Simulation summary

Calculations on interstitial Fe in zinc-blende ZnS [F-43m] with DFT-r2SCAN yield a net atomic charge of Fe from Bader analysis, defect charge state +3 of 1.20 e, a net atomic charge of Fe from Bader analysis, defect charge state +2 of 1.00 e, a net atomic charge of Fe from Bader analysis, defect charge state +1 of 0.67 e and a net atomic charge of Fe from Bader analysis, defect charge state 0 of 0.40 e. Calculations on a substitutional iron impurity at the aluminum site (FeAl) in rhombohedral lanthanum aluminate with DFT-r2SCAN (remark: this charge state isn't settled) yield a net atomic charge of Fe from Bader analysis, defect charge state +1 of 1.82 e.